## IrPt2S6 (space group C2/m), neutral Pt vacancy, 27-atom cell
vdW-DF-cx results
electronic density of states near the Fermi level (within about 0.4 eV): 0.416 states/eV per atom

## IrRhNiAl3 (space group P3m1)
r2SCAN+SOC results
electronic density of states near the Fermi level (within about 0.4 eV): 0.479 states/eV per atom

## Y4SiSeS2 (space group P2/m), neutral Se vacancy, 32-atom cell
DFT (PBEsol) results
electronic density of states near the Fermi level (within about 0.4 eV): 0.350 states/eV per atom

## Mo3B2 (space group P4/mbm), Y incorporated on the Mo sublattice (Y_Mo) (12-fold site), 8.33% Y-doped
SCAN+rVV10 results
electronic density of states near the Fermi level (within about 0.4 eV): 0.488 states/eV per atom

## Y5AgCu2 (space group I4/mcm)
HSE06 hybrid DFT results
electronic density of states near the Fermi level (within about 0.4 eV): 0.937 states/eV per atom

## cubic Laves phase TiCo2, La incorporated on the Ti sublattice (La_Ti), 1/8 substitution
SOGGA results
electronic density of states near the Fermi level (within about 0.4 eV): 1.345 states/eV per atom

## Mg15Y (space group P-6m2), Cu substituting for Mg (site 1 of 5), 1 in 45
HSE06 hybrid DFT results
electronic density of states near the Fermi level (within about 0.4 eV): 0.388 states/eV per atom

## WFe4Al (space group F-43m)
r2SCAN meta-GGA results
electronic density of states near the Fermi level (within about 0.4 eV): 0.604 states/eV per atom
spin polarization around the Fermi energy: 22.33 %
largest atomic spin magnetic moment: 2.380 μB

## Co2Al2Ge (space group P-3m1), neutral Ge-on-Al antisite defect (Ge_Al), supercell of 30 atoms
r2SCAN+rVV10 results
electronic density of states near the Fermi level (within about 0.4 eV): 0.545 states/eV per atom

## La3Pd6Zn2Al (space group P-3m1)
r2SCAN meta-GGA results
electronic density of states near the Fermi level (within about 0.4 eV): 0.486 states/eV per atom

## BaPt3Cu2 (space group P6/mmm), Rb incorporated on the Ba sublattice (Rb_Ba), 1/6 substitution
HSE06 hybrid DFT results
electronic density of states near the Fermi level (within about 0.4 eV): 0.290 states/eV per atom

## TaNb2WS8 (space group P-6m2), Se substituting for S (site 3 of 4), 1 in 32
optB88-vdW results
remark: doubtful: the cells may differ in a second way, such as a distortion that only some of them made, so their differences needn't come from the stated change
electronic density of states near the Fermi level (within about 0.4 eV): 0.510 states/eV per atom

## ordered ZrW0.5Mo0.5C2 (space group P2/m)
SOGGA results
electronic density of states near the Fermi level (within about 0.4 eV): 0.315 states/eV per atom

## SrMg4AgZn2 (space group R-3m), Cd substituting for Ag, 14.3% Cd
rVV10 results
electronic density of states near the Fermi level (within about 0.4 eV): 0.449 states/eV per atom

## PtPd2Au (space group C2/m), Ag incorporated on the Au sublattice (Ag_Au), 1/9 substitution
r2SCAN meta-GGA results
electronic density of states near the Fermi level (within about 0.4 eV): 1.197 states/eV per atom

## Cu3SbSe4 (space group I-42m), Mo incorporated on the Cu sublattice (Mo_Cu) (site 1 of 2), 6.67% Mo-doped
HSE06 hybrid DFT results
electronic density of states near the Fermi level (within about 0.4 eV): 0.198 states/eV per atom